Task: estimate the r²SCAN result for AlPd4Mg5 in No. 123.
Answer: nearest-neighbour Mg–Pd distance 2.69 angstrom and nearest-neighbour Mg–Al distance 2.90 angstrom

Task: estimate the r²SCAN result for Sn3Pd2NiLa3 in No. 189.
Answer: nearest-neighbour Ni–Sn distance 2.75 angstrom, nearest-neighbour Pd–Sn distance 3.00 angstrom and nearest-neighbour La–Pd distance 3.10 angstrom

Q: What does r²SCAN give for K4AtO6 in No. 167?
A: The nearest-neighbour At–O distance is 2.00 angstrom and the nearest-neighbour K–O distance is 2.69 angstrom.

Task: estimate the r²SCAN result for Cs2RbNpF8 in I-4m2.
Answer: nearest-neighbour Np–F distance 2.19 angstrom, nearest-neighbour Rb–F distance 2.91 angstrom and nearest-neighbour Cs–F distance 2.95 angstrom

Task: estimate the r²SCAN result for Sn4PtIr3La2 in No. 115.
Answer: nearest-neighbour Ir–Sn distance 2.58 angstrom, nearest-neighbour Pt–Sn distance 2.67 angstrom and nearest-neighbour La–Ir distance 3.42 angstrom

Task: estimate the r²SCAN result for Al3ZnPa2 in No. 194.
Answer: nearest-neighbour Zn–Al distance 2.71 angstrom and first-neighbor distance r(Pa–Pa) 2.74 angstrom

Task: estimate the r2SCAN+U result for NaMnAs2O7 in C2.
Answer: nearest-neighbour As–O distance 1.65 angstrom, nearest-neighbour Mn–O distance 1.90 angstrom and nearest-neighbour Na–O distance 2.26 angstrom

Q: What does r2SCAN+rVV10 give for SnAl2Se4 in No. 87?
A: The nearest-neighbour Al–Se distance is 2.40 angstrom and the nearest-neighbour Sn–Se distance is 3.01 angstrom.

Task: estimate the r²SCAN result for Rh7Sb in No. 225.
Answer: first-neighbor distance r(Rh–Rh) 2.73 angstrom and nearest-neighbour Rh–Sb distance 2.73 angstrom

Q: What does r²SCAN give for TlNiCrS3 in P21/m?
A: The nearest-neighbour Ni–S distance is 2.22 angstrom, the nearest-neighbour Cr–S distance is 2.36 angstrom and the nearest-neighbour Tl–S distance is 3.09 angstrom.

Task: estimate the r²SCAN result for Ir2Zr2Ge in No. 15.
Answer: nearest-neighbour Ir–Ge distance 2.53 angstrom and nearest-neighbour Zr–Ir distance 2.73 angstrom

Task: estimate the r²SCAN result for PtNiSrSi2 in No. 119.
Answer: nearest-neighbour Ni–Si distance 2.40 angstrom, nearest-neighbour Pt–Si distance 2.40 angstrom and nearest-neighbour Sr–Si distance 3.23 angstrom

Task: estimate the r2SCAN+rVV10 result for Pd3La3Te4 in No. 220.
Answer: nearest-neighbour Pd–Te distance 2.80 angstrom and nearest-neighbour La–Pd distance 3.07 angstrom

Task: estimate the r2SCAN+rVV10 result for C12H9I2N3Pb in No. 9.
Answer: nearest-neighbour N–H distance 1.01 angstrom, nearest-neighbour C–H distance 1.08 angstrom, nearest-neighbour C–N distance 1.32 angstrom, first-neighbor distance r(C–C) 1.37 angstrom, nearest-neighbour Pb–N distance 2.51 angstrom and nearest-neighbour H–I distance 2.78 angstrom

Q: What does r²SCAN give for Ag2Ni2La3Si4 in No. 71?
A: The nearest-neighbour Ni–Si distance is 2.35 angstrom, the first-neighbor distance r(Si–Si) is 2.38 angstrom, the nearest-neighbour Ag–Si distance is 2.51 angstrom, the nearest-neighbour La–Ni distance is 3.13 angstrom and the nearest-neighbour La–Si distance is 3.23 angstrom.

Task: estimate the r2SCAN+rVV10 result for S in No. 70.
Answer: first-neighbor distance r(S–S) 2.05 angstrom

Q: What does r2SCAN+U give for VGa2CaO6 in No. 15?
A: The nearest-neighbour V–O distance is 1.77 angstrom, the nearest-neighbour Ga–O distance is 1.87 angstrom and the nearest-neighbour Ca–O distance is 2.37 angstrom.

Task: estimate the r²SCAN result for Bi2LaK3O6 in No. 164.
Answer: nearest-neighbour Bi–O distance 2.04 angstrom, nearest-neighbour La–O distance 2.39 angstrom and nearest-neighbour K–O distance 2.85 angstrom

Task: estimate the r²SCAN result for V5TlS8 in No. 8.
Answer: nearest-neighbour V–S distance 2.29 angstrom and nearest-neighbour Tl–S distance 3.23 angstrom

Task: estimate the r²SCAN result for VNa8P4 in No. 227.
Answer: nearest-neighbour V–P distance 2.36 angstrom, nearest-neighbour Na–V distance 2.88 angstrom and nearest-neighbour Na–P distance 2.95 angstrom

Q: What does r²SCAN give for Zn8Pd2Ir in No. 71?
A: The nearest-neighbour Ir–Zn distance is 2.56 angstrom, the nearest-neighbour Pd–Zn distance is 2.57 angstrom and the first-neighbor distance r(Zn–Zn) is 2.63 angstrom.

Task: estimate the r²SCAN result for InCu2Sr2 in No. 65.
Answer: first-neighbor distance r(Cu–Cu) 2.48 angstrom, nearest-neighbour Cu–In distance 3.02 angstrom and nearest-neighbour Sr–Cu distance 3.17 angstrom

Task: estimate the r2SCAN+rVV10 result for C13H9BrF3N in No. 11.
Answer: nearest-neighbour C–H distance 1.08 angstrom, nearest-neighbour C–N distance 1.31 angstrom, nearest-neighbour C–F distance 1.34 angstrom, first-neighbor distance r(C–C) 1.37 angstrom and nearest-neighbour C–Br distance 1.89 angstrom

Task: estimate the r2SCAN+rVV10 result for CuS2Cl6 in P-1.
Answer: nearest-neighbour S–Cl distance 2.02 angstrom and nearest-neighbour Cu–Cl distance 2.25 angstrom

Q: What does r2SCAN+rVV10 give for ScCuKSe3 in No. 11?
A: The nearest-neighbour Cu–Se distance is 2.39 angstrom, the nearest-neighbour Sc–Se distance is 2.68 angstrom and the nearest-neighbour K–Se distance is 3.25 angstrom.

Q: What does r2SCAN+U give for Li5CrF8 in Cmmm?
A: The nearest-neighbour Cr–F distance is 1.90 angstrom and the nearest-neighbour Li–F distance is 1.92 angstrom.

Q: What does r2SCAN+rVV10 give for Cd3PI2Br in No. 6?
A: The nearest-neighbour Cd–P distance is 2.46 angstrom, the nearest-neighbour Cd–Br distance is 2.79 angstrom and the nearest-neighbour Cd–I distance is 2.80 angstrom.

Task: estimate the r²SCAN result for V10Si6B in No. 162.
Answer: nearest-neighbour V–B distance 2.12 angstrom, first-neighbor distance r(V–V) 2.41 angstrom and nearest-neighbour V–Si distance 2.47 angstrom

Task: estimate the r2SCAN+U+rVV10 result for Mn2Li3Br8 in No. 12.
Answer: nearest-neighbour Mn–Br distance 2.44 angstrom and nearest-neighbour Li–Br distance 2.69 angstrom

Task: estimate the r2SCAN+rVV10 result for Np2PaCs3Se6 in No. 12.
Answer: nearest-neighbour Pa–Se distance 2.91 angstrom, nearest-neighbour Np–Se distance 2.96 angstrom and nearest-neighbour Cs–Se distance 3.56 angstrom

Task: estimate the r2SCAN+U result for SnCrYO6 in No. 9.
Answer: nearest-neighbour Cr–O distance 1.81 angstrom, nearest-neighbour Sn–O distance 2.02 angstrom and nearest-neighbour Y–O distance 2.22 angstrom

Task: estimate the r2SCAN+U+rVV10 result for CrTl2Cl6 in No. 225.
Answer: nearest-neighbour Cr–Cl distance 2.30 angstrom and nearest-neighbour Tl–Cl distance 3.36 angstrom